Computed values

HSE run on 4H-SiC in P63mc, B on Si's site next to F on C's site, 4H polytype, charge +1, spin 1/2, on the hexagonal site of Si and the quasi-cubic site of C, about C1 symmetry, nucleus: Si with 4 C at 1.88 to 1.89 Å, 2.9 Å from the atom with the most spin (remark: this charge is never the stable one) finished: atomic spin population (Voronoi partitioning) = 0.029 electrons, PAW-sphere s spin population of the atom = 0.005 electrons, p-orbital spin population in the atom's PAW sphere = 0.005 electrons, atomic d spin population ρ_d (PAW sphere) = 0.005 electrons
LAK on r²SCAN geometries run on amorphous multicomponent oxide with In, Ga and Zn cations in a mole ratio of 1:3:6, Ga atom (with a share of the trapped electrons; neighbours O at 1.89, 1.92 and 1.96 Å; nearest metal Zn at 2.56 Å; 1.62 Å from the defect) at an O vacancy (charge 0; the missing O was bonded to 1 Ga and 2 Zn; nearest metals Zn at 1.3 Å, Ga at 1.6 Å, Ga at 2.8 Å, Zn at 2.9 Å and Zn at 3.4 Å) (remark: such values missed their lab check; a learned potential made the glass) finished: ⁷¹Ga quadrupole coupling constant (C_Q) = -26.4 MHz, η (EFG) = 0.27
LAK on r²SCAN geometries run on amorphous multicomponent oxide with In, Ga and Zn cations in a mole ratio of 4:1:1, Ga atom (bonded to 4 O; 2.56 Å from the defect) at an O vacancy (charge 0; the missing O was bonded to 2 In and 1 Ga; nearest metals In at 1.3 Å, In at 1.9 Å, Ga at 2.6 Å, Zn at 3.1 Å and In at 3.9 Å) (remark: such values missed their lab check; a learned potential made the glass) finished: ⁷¹Ga quadrupole coupling constant (C_Q) = 28.4 MHz
HSE06-D3(BJ)//r²SCAN+rVV10 with a ωB97M-V cluster correction run on a-SiO2 with a free-OH surface coverage of 1.4 groups/nm², etch step (*O)2Si(OH)2 + H2O(g) + H2O(g) → (*O)Si(OH)3 + *OH + H2O(g) (H2O breaking the Si-O back bond, with a second H2O as the proton's relay; once the site has reacted with 1 H2O), four-coordinate Si site, Si-O = 1.61/1.63/1.63/1.64 Å in the initial state, 1.61 Å bond dissociates, 1.45 nm² periodic cell (remark: not checked against measurements; one patch of a glass that a learned potential made; one site of one small amorphous model; the surface is metastable, as it has a lower form) finished: energy change on co-adsorbing the two unreacted molecules (negative means bound) = -2.18 eV, energy of the separated products relative to the separated reactants = -0.42 eV, adsorbed product complex energy with respect to the isolated reactants = -0.84 eV
r²SCAN run on InP (F-43m) with Sn on 3.12% of the P sites (6.1×10²⁰ cm⁻³), periodic array of neutral dopants, at the undoped r2SCAN+rVV10 lattice (remark: not checked against measurements) finished: average linear lattice strain if the cell were allowed to relax = 0.347 %, ratio of linear lattice strain to dopant concentration, ε/N = 5.67 Å3, theoretical lattice-strain component of ΔE_g upon doping = -0.061 eV
rev-vdW-DF2//r²SCAN+rVV10 run on InMe3 adsorbed on GaAs(100)-(2×2), ending in As dimers with one H each, molecularly adsorbed at 0.78 per nm² (remark: not checked against measurements; at best metastable, as a reacted form is lower in r2SCAN+rVV10) finished: adsorption energy (negative if bound) = -0.72 eV
DFT-LDA run on TiO2:La,W (rutile, 2 La_Ti + 1 W_Ti in 16 f.u.), lowest-energy arrangement identified, unstressed, P1, a ≤ b in the ideal rutile setting, single-domain constant-strain response at 0 K (remark: the same calculation in r2SCAN+rVV10 missed its lab check; the rutile cell is partly reconstructed; the rutile cell can't hold a distortion that may lower it; the cell is polar, so this may be a frozen ferroelectric's response; undoped rutile TiO2 comes out much too soft) finished: mean static dielectric constant ε_0 = 52.2, total (electronic + ionic) dielectric constant along a = 53.7, static permittivity in the b direction = 49.1, c-axis static κ = 53.9
PBEsol on r²SCAN+rVV10 geometries run on a shorted capacitor of polar (Pca21) ZrO2 (001) between Hf-ended HfN(111) electrodes, 8 cation planes thick, rock-salt HfN strained to fit the film, abrupt single-domain model, polarization counted from cubic fluorite (remark: the same calculation in HSE06 missed its lab check; a band edge is near the Fermi level in r2SCAN+rVV10, so carriers may spill into the film; electrons in the film probably pin an interface's barrier) finished: electron SBH at the interface on the head side of the polarization vector = 0.16 eV
r²SCAN on HSE06 geometries run on m-HfO2, C(O)–La(Hf) complex, charge 0, spin 1/2, on the O site with 4 Hf at a mean 2.20 Å, about C1 symmetry, nucleus: Hf with 6 O at 2.02 to 2.21 Å and 1 C at 2.49 Å, 2.49 Å from the atom with the most spin (remark: the isotropic part lacks core polarization) finished: A_iso(¹⁷⁷Hf) = 77.6 MHz, dipolar ¹⁷⁷Hf hyperfine coupling constant T (A∥ = a_iso + 2T) = 11.6 MHz
HSE06 on r²SCAN geometries run on amorphous gallium zinc oxide with an atomic Ga:Zn ratio of 1:2, O atom (bonded to 1 Ga and 3 Zn; 2.24 Å from the defect) at interstitial H (charge -1; as a hydroxyl; nearest metals Zn at 2.2 Å, Zn at 2.4 Å, Zn at 2.4 Å, Zn at 2.4 Å and Zn at 2.7 Å) (remark: such values missed their lab check; a learned potential made the glass; metals trap two of the electrons, and in HSE06 such forms are almost never as stable as charge +1; includes a lasting rearrangement of the glass) finished: electric quadrupole coupling constant C_Q of the O-17 nucleus = -2.71 MHz
ωB97M-V/C-PCM//B3LYP-D4 run on Ge-Si bond breaking by OH⁻(aq) in SiGe modeled as a Ge(SiH3)(OH)2-SiH3 cluster, extra explicit waters: 2, etchant: 1 M, mechanism: associative (remark: this method missed its lab check; the change with temperature is unreliable; ωB97M-V's barriers for Ge and SiGe are far above those from measured etch rates) finished: log10 of the reaction rate per bond in 1/s from the Eyring equation at 80 °C with 1 M etchant = 4.2
r²SCAN run on interstitial Y atom in Si-rich hydrogenated amorphous silicon nitride (a-SiN:H) containing 13 at.% H, net charge +1, mean of the cells (remark: not checked against measurements; the glass is a bond-switching model) finished: E_m for migration 10 Å away from the lowest-energy site = 3.53 eV
r²SCAN+rVV10//rev-vdW-DF2 run on reaction SiH2I2* → SiHI2* + H* on Si-terminated tetragonal WSi2(112) precovered with 4.0 N(CH3)2 per nm², lateral cell area: 1.24 nm² (remark: not checked against measurements) finished: reaction energy with each species adsorbed separately = -0.49 eV
optB88-vdW//rev-vdW-DF2 run on CH3OH* on (CH3)3CN-precovered Mo(321), 3.0 (CH3)3CN nm⁻², lateral cell area: 1.67 nm² (remark: the same calculation in rev-vdW-DF2 missed its lab check on clean surfaces; the layer has a lower arrangement that the search missed; the search may have missed a lower arrangement of the layer; the clean surface's cell may differ in width) finished: change in E_ads with respect to the pristine surface (positive = less strongly bound) = 0.10 eV
DD-PBE0 run on F-for-O substitution in amorphous In-Zn oxide with 1 In to every 1 Zn, original O-site coordination: 1 Zn + 2 In at 1.96, 2.02 and 2.14 Å, respectively (remark: a learned potential made the glass; not checked against measurements; one site in one model) finished: Fermi level, counted upwards from the conduction band minimum, at which the ion takes two electrons and parts into a neutral O vacancy and a distant ion (charge +1) = 0.49 eV
HSE06 on r²SCAN geometries run on amorphous indium zinc oxide with an atomic In:Zn ratio of 5:1, O atom (bonded to 4 In; to 3 In without the defect; 3.06 Å from the defect) at an O vacancy (charge +2; the missing O was bonded to 4 In; nearest metals In at 1.8 Å, In at 2.4 Å, In at 2.9 Å, In at 3.0 Å and Zn at 3.2 Å) (remark: such values missed their lab check; a learned potential made the glass) finished: electric quadrupole coupling constant C_Q of the O-17 nucleus = -2.47 MHz